optB88-vdW//rev-vdW-DF2 predicts that the reaction Ir(C2H4)2(Cp)* → Ir(cyclo[CCHCHCHCH])(C2H4)2* + H* on Ir(211) precovered with 7.7 O per nm² (slab area 1.82 × 10⁻¹⁴ cm² per cell) (remark: the same calculation in rev-vdW-DF2 missed its lab check on clean surfaces' barriers; it binds differently on the clean surface) has a ΔETS relative to the clean surface (gas-phase reference for both) of 2.21 eV.
r²SCAN+rVV10 predicts that the band of the antisymmetric C-H stretch of CH3 bonded to Si (the higher in wavenumber of 2 such; 2 modes per cell) at the reacting site after the step O-H* + O-SiMe2(NMe2)* → (O)2SiMe2* + HNMe2 (earlier: SiMe2(NMe2)2 binds at O-H and loses NMe2 as HNMe2) on hydroxylated α-Al2O3(0001) slab bearing 15.3 bridging OH per square nanometer of surface (computational cell 1.4 nm² in area) (remark: not checked against measurements; the product may have lower forms) has a per-cell infrared absorption intensity for light polarized normal to the surface of 5.5 km/mol.
optB88-vdW//rev-vdW-DF2 gives the reaction HCOOH* → CHOH* + O* on Ru(0001) precovered with 1.3 cod per nm² (1.59 nm² cell, cod: 1,5-cyclooctadiene) (remark: the same calculation in rev-vdW-DF2 missed its lab check on clean surfaces' barriers; the clean surface's cell may differ in width) a ΔETS relative to the clean surface (gas-phase reference for both) of 0.17 eV.
r²SCAN with a full core hole gives an O atom (of a hydroxyl; neighbours In at 2.14 Å (which has 5 O), In at 2.17 Å (6 O); H at 0.966 Å; 0.97 Å from the defect) at interstitial H (charge +1; as a hydroxyl; nearest metals In at 2.8 Å, Zn at 2.8 Å, In at 2.9 Å, Ga at 3.4 Å and In at 3.7 Å) in amorphous phase of In-Ga-Zn-O with 10:1:1 cation stoichiometry (broadening of 1 eV, energy axis shifted so the ZnO peak matches experiment) (remark: such values missed their lab check; a learned potential made the glass; includes a lasting rearrangement of the glass) an oxygen K-edge photoabsorption onset (defined by σ reaching 0.25 Mb) of 533.09 eV, a normalized first moment of the O K-edge XAS spectrum over 528–548 eV of 539.08 eV, an energy position of peak 1 of 4 in the O K-edge X-ray absorption near-edge structure of 534.7 eV, a photon energy of O K-edge absorption peak 2 of 4 of 536.8 eV, an O K-edge XANES peak position (peak 3 of 4) of 538.9 eV and an O K-edge NEXAFS peak position (4th of 4) of 544.0 eV.
one-shot HSE06 on r²SCAN+rVV10 orbitals and geometries gives a substrate-free HfO2 film 6 cation layers thick, cut parallel to the (101) plane of the tetragonal P42/nmc crystal (indexed on a 3.6 × 3.6 × 5.2 Å cell, with 2 H2O taken up on each face, doped with 2 N for O and 1 O vacancy per 45 Å² cell, dopants in the second cation layer at the face with the lower vacuum level before doping) (remark: not checked against measurements; includes the doped film's leaving its phase) a N dopant formation energy with NH3 as the source and H2O as the sink of 2.367 eV per N.
RPBE//r²SCAN+rVV10 gives the etch step (*O)3Si(CH3) + HF(g) + H2O(g) → (*O)2SiF(CH3) + *OH + H2O(g) (HF breaking the Si-O back bond, with H2O as the proton's relay) on α-cristobalite SiO2(101) at 4.9 Si-CH3 groups/nm² (simulation box with 1.63 nm² in-plane area) (remark: r2SCAN+rVV10 missed its lab check on barriers; a better way to the gas may need less) an overall Ea (max. rise from any state to a later one, incl. desorption) of 1.53 eV.
r²SCAN predicts that P21/c monoclinic ZrO2 with cation-site Al (3.12%) and anion-site H (1.56%) (fully relaxed Zr31AlO63H supercell, one special quasi-random structure) (remark: not checked against measurements) has an energy relative to the polar orthorhombic Pca2_1 phase of -45.9 meV per formula unit.
r²SCAN ΔSCF on HSE06 geometries predicts that a Hf atom (bonded to 6 O at 2.06 to 2.42 Å; 2.1 Å from the defect's centre; 6.8 Å into the amorphous HfO2 from the interface) at an O vacancy (charge 0; 5.3 Å into the amorphous HfO2 from the interface) in a stack of HfO2/Si(001) stack (remark: atoms' shifts narrowly missed their lab check; one small model of the interface; the frozen core made Hf's shifts 21% too large in test molecules) has a Hf 4f binding energy shift with respect to the same atom without the defect of -0.51 eV.